First-principles data

Q: What does r2SCAN+rVV10 give for Mg-doped rutile TiO2 with 1 Mg replacing Ti and 1 O vacancy per 8 formula units ((110) film, biaxial strain ε = -2%, minimum-energy configuration among those sampled, Cm space group) (remark: not checked against measurements; for one orientation of the dopants)?
A: The calculated band-gap energy is 2.66 eV.

Task: estimate the HSE06 on r2SCAN+rVV10 geometries result for t-phase HfO2 (P42/nmc) with 3.12% Ba (cation-site basis) and 1.56% compensating O vacancies (O-site basis) (coherent with the (111) plane of the polar phase at +3% biaxial strain, in its own most stable orientation, one SQS supercell (Hf31BaO63)) (remark: not checked against measurements; the tetragonal cell is distorted, and is tetragonal only on average).
Answer: calculated band-gap energy (counting any defect levels) 5.80 eV

Q: What does HSE06 hybrid DFT give for Mg-substituted wurtzite ZnO (25% of all cation sites) with substitution limited to every second c-plane cation layer (σ = 0, Zn36Mg12O48 supercell) (remark: this method missed its lab check)?
A: The calculated band-gap energy (counting any defect levels) is 3.04 eV.

Q: What does r2SCAN meta-GGA give for orthorhombic Pca2₁ Hf0.5Zr0.5O2 (coherent with the (001) plane of the polar phase at 0% biaxial strain, in its own most stable orientation, one SQS supercell (Hf16Zr16O64)) (remark: not checked against measurements)?
A: The calculated band-gap energy is 4.58 eV.

Q: What does r2SCAN meta-GGA give for wz-AlN with a cation-site In concentration of 33.3% ((0001) film, εxx = εyy = +1%, single SQS cell (Al32In16N48)) (remark: the same calculation in HSE06 missed its lab check)?
A: The calculated band-gap energy (counting any defect levels) is 2.40 eV.

Q: What does rev-vdW-DF2 with spin-orbit coupling give for an R-stacked bilayer of trigonal prismatic WS2 with the top-layer anions directly above the bottom-layer metal atoms (0.5 GPa out-of-plane compression, bottom-to-top site notation, anions capitalized) (remark: not checked against measurements)?
A: The calculated band-gap energy is 1.23 eV.

Task: estimate the DFT (PBEsol) result for wurtzite AlN with Mg on 12.5% of the cation sites and Hf on 12.5% of the cation sites, with the dopants confined to every second basal plane (stress-free, Al36Mg6Hf6N48 cell) (remark: the same calculation in HSE06 missed its lab check).
Answer: calculated band-gap energy (counting any defect levels) 2.47 eV

Task: estimate the HSE06 on r2SCAN+rVV10 geometries result for wz-AlN with a cation-site Gd concentration of 33.3% ((0001) film, εxx = εyy = 0%, single SQS cell (Al32Gd16N48)) (remark: this method missed its lab check; 4f levels left out).
Answer: calculated band-gap energy (counting any defect levels) 3.68 eV

Q: What does HSE06 hybrid DFT give for monoclinic (P21/c) ZrO2 with La on 6.25% and Ti on 3.12% of cation sites and compensating vacancies on 1.56% of O sites (no applied stress, one SQS realization with cell contents Zr29La2TiO63) (remark: not checked against measurements)?
A: The calculated band-gap energy (counting any defect levels) is 4.49 eV.

Task: estimate the HSE06 on r2SCAN+rVV10 geometries result for monoclinic P21/c ZrO2 with 6.25% cation-site Sc doping and 1.56% of O sites vacant for charge compensation (coherent with the (001) plane of the polar phase at 0% biaxial strain, in its own most stable orientation, one SQS supercell (Zr30Sc2O63)) (remark: not checked against measurements).
Answer: calculated band-gap energy (counting any defect levels) 5.01 eV

Q: What does DFT (PBEsol) give for t-phase HfO2 (P42/nmc) with 6.25% Gd (cation-site basis) and 1.56% compensating O vacancies (O-site basis) (coherent with the (111) plane of the polar phase at +3% biaxial strain, in its own most stable orientation, one SQS supercell (Hf30Gd2O63)) (remark: not checked against measurements; the tetragonal cell is distorted, and is tetragonal only on average; 4f levels left out)?
A: The calculated band-gap energy (counting any defect levels) is 4.23 eV.

Task: estimate the HSE06 on r2SCAN+rVV10 geometries result for monoclinic (P21/c) ZrO2 with Ce on 6.25% of the cation sites (clamped to the polar phase's (001) plane at -2% biaxial strain, in its own lowest orientation, one quasi-random Zr30Ce2O64 cell) (remark: not checked against measurements).
Answer: calculated band-gap energy (counting any defect levels) 4.33 eV

Task: estimate the DD-PBE0 on r2SCAN+rVV10 geometries result for rutile TiO2 with 2 Bi for Ti and 1 O vacancy in 8 formula units (lowest arrangement found, stress-free, space group Cm) (remark: not checked against measurements).
Answer: calculated band-gap energy 3.25 eV

Q: What does HSE06 on r2SCAN+rVV10 geometries give for wurtzite Al0.75Sc0.25N doped with Ge (12.5% of cation sites), charge-compensated by cation vacancies (4.17% of cation sites) (stress-free, single Al28Sc12Ge6N48 special quasirandom structure, lowest-barrier path found without constraints for polarization reversal in 48 formula units)?
A: The calculated band-gap energy (at the transition state) is 3.74 eV.

Q: What does HSE06 on r2SCAN+rVV10 geometries give for wz-GaN with a cation-site Sc concentration of 41.7% ((0001) film, εxx = εyy = -1%, single SQS cell (Ga28Sc20N48)) (remark: this method missed its lab check)?
A: The calculated band-gap energy (counting any defect levels) is 3.97 eV.

Task: estimate the DFT (PBEsol) result for Y-substituted Al0.75Sc0.25N in the layered hexagonal phase, kept flat, with Y at 4.17% cation-site occupancy (no applied stress, one SQS realization with cell contents Al34Sc12Y2N48) (remark: the same calculation in HSE06 missed its lab check).
Answer: calculated band-gap energy (counting any defect levels) 1.69 eV

Task: estimate the HSE06 on r2SCAN+rVV10 geometries result for polar Pca2₁ Hf0.5Zr0.5O2 containing Gd on 6.25% of cation sites together with compensating O-site vacancies on 1.56% of O sites ((111) film, εxx = εyy = -1%, single SQS cell (Hf15Zr15Gd2O63)) (remark: not checked against measurements; 4f levels left out).
Answer: calculated band-gap energy (counting any defect levels) 4.85 eV

Task: estimate the HSE06 on r2SCAN+rVV10 geometries result for tetragonal (P42/nmc) Hf0.5Zr0.5O2:Gd,F with Gd at a cation-site fraction of 3.12% and F at an anion-site fraction of 1.56% (no applied stress, one SQS realization with cell contents Zr16Hf15GdO63F) (remark: not checked against measurements; 4f levels left out).
Answer: calculated band-gap energy (counting any defect levels) 5.91 eV

Q: What does HSE06 hybrid DFT give for HfO2 in the polar orthorhombic Pca2_1 structure with Sc replacing 6.25% of the cations and O vacancies on 1.56% (compensating) and 3.12% (uncompensated) of the O sites (no applied stress, one SQS realization with cell contents Hf30Sc2O61) (remark: not checked against measurements)?
A: The calculated band-gap energy (counting any defect levels) is 2.25 eV.

Task: estimate the HSE06 on r2SCAN+rVV10 geometries result for a perovskite (CaTiO3)_8 cell with 1 O missing and Y occupying 2 of the Ti positions (relaxed to zero stress, lowest-energy configuration sampled, SG P1) (remark: not checked against measurements).
Answer: calculated band-gap energy 4.82 eV

Q: What does HSE06 on r2SCAN+rVV10 geometries give for tin-doped tetragonal HfO2 (P42/nmc) with 6.25% of cation sites taken by Sn and 1.56% of O sites empty without charge compensation (no applied stress, one SQS realization with cell contents Hf30Sn2O63) (remark: not checked against measurements; the tetragonal cell is distorted, and is tetragonal only on average)?
A: The calculated band-gap energy (counting any defect levels) is 4.08 eV.

Q: What does HSE06 on r2SCAN+rVV10 geometries give for Ba-doped SrTiO3 perovskite (4 Ba replacing Sr per 8 f.u.) (one quasi-random cell, (001) film at 0% biaxial strain, space group Cc) (remark: not checked against measurements; for one orientation of the dopants)?
A: The calculated band-gap energy is 3.62 eV.

Task: estimate the HSE06 on r2SCAN+rVV10 geometries result for GaN in the NaCl (B1) structure containing 25% zinc and 25% titanium on the metal sites (no applied stress, one SQS realization with cell contents Ga24Zn12Ti12N48) (remark: this method missed its lab check).
Answer: calculated band-gap energy (counting any defect levels) 1.98 eV

Q: What does HSE06 on r2SCAN+rVV10 geometries give for polar orthorhombic (Pca21) Hf0.5Zr0.5O2 with Y on 3.12% of the cation sites, Sc on 3.12% of the cation sites and compensating vacancies on 1.56% of the O sites (stress-free, one quasi-random Hf15Zr15YScO63 cell, uniform polarization reversal with the polar and spacer layers swapping roles) (remark: the band's highest image may be no saddle; another path to the same state is lower)?
A: The calculated band-gap energy (at the transition state) is 5.26 eV.

Q: What does r2SCAN+rVV10 give for the 180° domain wall on (100) in polar orthorhombic (Pca21) ZrO2 (with the tetragonal pattern reversed and the polar layers in register, at +2% biaxial strain across the polar axis) (remark: not checked against measurements)?
A: The calculated band-gap energy (of a single domain, on the supercell's k-mesh) is 4.40 eV, the calculated band-gap energy (with the walls, on the supercell's k-mesh) is 4.03 eV, the ΔE_VBM relative to a single domain is 0.25 eV and the conduction band minimum relative to that of a single domain is -0.12 eV.

Q: What does HSE06 on r2SCAN+rVV10 geometries give for polar orthorhombic (Pca21) HfO2 with Gd on 3.12% of the cation sites and F on 1.56% of the anion sites (stress-free, one quasi-random Hf31GdO63F cell, uniform polarization reversal through the tetragonal structure) (remark: 4f levels left out)?
A: The calculated band-gap energy (at the transition state) is 6.38 eV.

Task: estimate the HSE06 on r2SCAN+rVV10 geometries result for Pbcn HfO2 doped with W on 12.5% of cation sites, charge-compensated by vacancies on 6.25% of cation sites (no applied stress, one SQS realization with cell contents Hf26W4O64) (remark: not checked against measurements).
Answer: calculated band-gap energy (counting any defect levels) 4.53 eV

Q: What does HSE06 hybrid DFT give for monoclinic (P21/c) Hf0.25Zr0.75O2 with Y on 12.5% of the cation sites and compensating vacancies on 3.12% of the O sites (stress-free, one quasi-random Zr21Hf7Y4O62 cell) (remark: not checked against measurements)?
A: The calculated band-gap energy (counting any defect levels) is 5.19 eV.

Task: estimate the HSE06 on r2SCAN+rVV10 geometries result for Zn and Ti co-doped wurtzite AlN (8.33% and 8.33% of cation sites, respectively) ((0001) film, εxx = εyy = 0%, single SQS cell (Al40Zn4Ti4N48)) (remark: this method missed its lab check).
Answer: calculated band-gap energy (counting any defect levels) 2.98 eV

Task: estimate the HSE06 on r2SCAN+rVV10 geometries result for GaN in the NaCl (B1) structure containing 4.17% calcium and 4.17% titanium on the metal sites (no applied stress, one SQS realization with cell contents Ga44Ca2Ti2N48) (remark: this method missed its lab check).
Answer: calculated band-gap energy (counting any defect levels) 1.98 eV

Q: What does r2SCAN meta-GGA give for polar orthorhombic (Pca21) HfO2 with Y on 12.5% of the cation sites, Ge on 6.25% of the cation sites and compensating vacancies on 3.12% of the O sites (stress-free, one quasi-random Hf26Y4Ge2O62 cell) (remark: not checked against measurements)?
A: The calculated band-gap energy (counting any defect levels) is 4.31 eV.

Q: What does HSE06 hybrid DFT give for (Sc, Nb)-codoped t-HfO2 (P42/nmc) with dopants on 6.25% and 6.25% of cation sites, respectively (no applied stress, one SQS realization with cell contents Hf28Sc2Nb2O64) (remark: not checked against measurements; the tetragonal cell is distorted, and is tetragonal only on average)?
A: The calculated band-gap energy (counting any defect levels) is 4.99 eV.